Computed values

W(110) (clean surface), reaction HfCl4 → HfCl3* + Cl* at a full inhibitor layer of trimethoxy(propyl)silane (bound by Si(nPr)(OMe)3 → SiC5H13O2* + CH2O* + ½ H2; 2.0 per nm²), simulation cell cross-section 1.48 nm² by optB88-vdW//r²SCAN+rVV10 (remark: not checked against measurements; the inhibitors move aside, over an unknown barrier) -> ΔE, separated reactants → adsorbed products -1.31 eV
Mo(110) (clean surface), reaction [CH3S]* + MoO2Cl2 → Cl* + [CH3S]MoO2Cl at a full inhibitor layer of methanethiol (bound by MeSH → CH3S* + ½ H2; 7.8 per nm²), less one molecule per cell,, simulation cell cross-section 1.54 nm² by r²SCAN+rVV10 (remark: not checked against measurements) -> overall reaction energy, separated reactants to separated products 0.61 eV
methylated amorphous SiO2 as a model for SiOCH, with 2.8 Si–CH3 nm⁻² and 1.4 OH nm⁻², reaction Mo(C6H6)2 → Mo(C6H6)* + C6H6, simulation cell cross-section 1.45 nm² by ωB97M-V//r²SCAN+rVV10 (remark: not checked against measurements; a structure isn't fully relaxed; one patch of a glass that a learned potential made; the slab may have a lower form) -> overall reaction energy, separated reactants to separated products 2.00 eV
decomposition of the BO adsorbate to B and O adatoms on rhodium (211) by optB88-vdW//rev-vdW-DF2 (remark: not checked against measurements) -> energy of reaction with all species adsorbed separately 0.95 eV
the reaction HN(CH3)2* → CH3NHCH2* + H* on Al/Co-terminated CoAl(110) by r²SCAN+rVV10//rev-vdW-DF2 (remark: not checked against measurements; the slab's lower magnetic state isn't used) -> energy of reaction with all species adsorbed separately -0.42 eV
amorphous HfO2 surface with an OH density of 6.7 nm⁻², reaction [C4H9S]* + Hf(NEtMe)4 → NEtMe* + [C4H9S]Hf(NEtMe)3 (Hf(NEtMe)4 = tetrakis(ethylmethylamido)hafnium) at a full inhibitor layer of butanethiol (bound by BuSH + OH* → C4H9S* + H2O; 3.3 per nm²), less one molecule per cell,, simulation cell cross-section 1.19 nm² by optB88-vdW//r²SCAN+rVV10 (remark: not checked against measurements; one patch of a glass that a learned potential made; the separated products may be too high) -> overall reaction energy, separated reactants to separated products 1.42 eV
the reaction Mo(NH)Cl2* → MoCl2* + NH* on Mo/N-terminated β-Mo2N(001) by RPBE//rev-vdW-DF2 (remark: this method puts whole depositions too far uphill) -> energy of reaction with all species adsorbed separately -0.06 eV
scission of surface-bound CH3C(C)CHCCH2 into surface-bound CH3C(C)CH and CH2C on Ru(0001) by rev-vdW-DF2 (remark: not checked against measurements) -> energy of reaction with all species adsorbed separately -0.15 eV
amorphous Al2O3 with 7.2 OH per nm², reaction HfCp2Cl2 → Hf(C5H5)2Cl* + Cl* (HfCp2Cl2 = dichlorobis(cyclopentadienyl)hafnium), 1.11 nm² cell by rev-vdW-DF2//r²SCAN+rVV10 (remark: not checked against measurements; one patch of a glass that a learned potential made; the product isn't quite the equation's; the slab has a lower form) -> ΔE, separated reactants → adsorbed products -1.22 eV
the reaction CH3CH(CH2)NC(CH2)N* → CH3C(CH2)NC(CH2)N* + H* on Ni/Si-terminated NiSi(111) by rev-vdW-DF2 (remark: not checked against measurements) -> energy of reaction with all species adsorbed separately -0.01 eV
Cl-passivated Si(001)-(2×1), reaction H2(g) + Cl* → H* + HCl(g) (exchange with a surface group; the two bonds swap partners) at a surface Ge atom next to Si, periodic surface cell, 2.36 nm² by HSE06-D3(BJ)//r²SCAN+rVV10 with a ωB97M-V cluster correction (remark: not checked against measurements; other bonds change too) -> reaction energy ΔE, separated reactants → separated products 0.50 eV, reaction energy ΔE, separated reactants → adsorbed products (before desorption) 0.34 eV, E_des (product) 0.16 eV
the reaction COH* → CO* + H* on Si-terminated CoSi2(111) by r²SCAN+rVV10//rev-vdW-DF2 (remark: not checked against measurements) -> energy of reaction with all species adsorbed separately -1.51 eV
amorphous InGaZnO4 surface with an OH density of 6.9 nm⁻², reaction HfCl4 → HfCl3* + Cl* at a full inhibitor layer of (dimethylamino)trimethylsilane (bound by SiMe3(NMe2) + H* → SiC3H9* + C2H7N; 3.4 per nm²), simulation cell cross-section 1.16 nm² by r²SCAN+rVV10 (remark: not checked against measurements; one patch of a glass that a learned potential made; the slab has a lower form) -> ΔE, separated reactants → adsorbed products 0.69 eV
the reaction cyclo[C(CHC)CHCHCHCH]* + O* → cyclo[C(CHC)CCHCHCH]* + OH* on Ir(111) by rev-vdW-DF2 (remark: not checked against measurements) -> energy of reaction with all species adsorbed separately 0.78 eV
amorphous Si3N4 with surface densities of 4.3 NH2 and 4.3 NH per nm², reaction Mo(CO)6 → Mo(CO)5* + CO at a full inhibitor layer of CF3COOH (bound by CF3COOH + NH2* → C2O2F3* + NH3; 3.4 per nm²), simulation cell cross-section 1.16 nm² by r²SCAN+rVV10 (remark: not checked against measurements; its edge-sharing tetrahedra may be unusually reactive; one patch of a glass that a learned potential made; the slab has a lower form) -> ΔE, separated reactants → adsorbed products 0.92 eV, overall reaction energy, separated reactants to separated products 1.04 eV
dissociation of adsorbed Al(CH3CH(CH2)CH3)Cl2 into adsorbed AlCl2 and adsorbed CH3CH(CH2)CH3 on Al/Ni-terminated NiAl(110) by RPBE//rev-vdW-DF2 (remark: this method puts whole depositions too far uphill) -> energy of reaction with all species adsorbed separately 0.45 eV
elementary step *SiClN(CH3)2 → *SiN(CH3)2 + *Cl on tetragonal-phase MoSi2(110) with mixed Mo/Si termination by r²SCAN+rVV10//rev-vdW-DF2 (remark: not checked against measurements) -> energy of reaction with all species adsorbed separately 0.07 eV
the reaction AlBr3* → AlBr2* + Br* on Al/Sc-terminated Al3Sc(111) by RPBE//rev-vdW-DF2 (remark: this method puts whole depositions too far uphill) -> energy of reaction with all species adsorbed separately -0.23 eV
Al(CH3)3Cl* fragmentation step giving Al(CH3)2Cl* + CH3* on a RhAl(110) slab with an Al/Rh mixed termination by optB88-vdW//rev-vdW-DF2 (remark: this method puts whole depositions too far uphill; a pose with a barely broken bond is lower) -> energy of reaction with all species adsorbed separately -0.65 eV
the reaction cyclo[CCH2CCHCHCHCHCH]* → cyclo[CCCH2CCHCHCHCH]* + H* on Si-terminated PtSi(011) (axes b < a < c) by rev-vdW-DF2 (remark: not checked against measurements) -> energy of reaction with all species adsorbed separately 0.42 eV
elementary step Al(CH3)2I* + * → Al(CH3)2* + I* on Al3Ti(110) with Al termination by optB88-vdW//rev-vdW-DF2 (remark: this method puts whole depositions too far uphill; an adsorbate has partly split) -> energy of reaction with all species adsorbed separately -0.08 eV
bare Cu(111), reaction AlMe3 → C3H8Al* + H* (by C-H scission; AlMe3 = trimethylaluminium), 0.88 nm² cell by RPBE//r²SCAN+rVV10 (remark: not checked against measurements) -> ΔE, separated reactants → adsorbed products 0.83 eV
the reaction HCl* + O* → OH* + Cl* on Si-terminated Mo3Si(110) by r²SCAN+rVV10//rev-vdW-DF2 (remark: not checked against measurements) -> energy of reaction with all species adsorbed separately -0.98 eV
otherwise bare Si(001)-(2×1) with one C atom immediately beneath the site, reaction BH2* → BH* + H* (decomposition of an adsorbed fragment; the group's H moves to a surface Si atom that is three or more bonds from its site, and its B atom bonds to a surface Si atom that is two bonds from its site) at the two atoms of one dimer (Si-BH2 and Si-H), periodic surface cell, 2.36 nm² by RPBE//r²SCAN+rVV10 (remark: not checked against measurements; the surface rearranged as it relaxed) -> energy of reaction -0.16 eV